First-principles data

Within r²SCAN, Be<sub>2</sub>SnSiAs<sub>4</sub> (No. 82) is found to have an α<sub>e</sub> of 0.130, an electron-polaron binding energy E<sub>b</sub> of 4.9 meV, an electron polaron effective mass of 0.31 m₀, a Fröhlich electron-phonon coupling parameter for holes of 0.127, a hole-polaron binding energy E<sub>b</sub> of 4.8 meV and a hole effective mass including the polaron correction of 0.28 m₀.

Within r²SCAN, YF<sub>3</sub> (No. 165) is found to have an α<sub>e</sub> of 14.2, a Fröhlich electron-phonon coupling parameter for holes of 9.11 and an average LO phonon energy of 56 meV.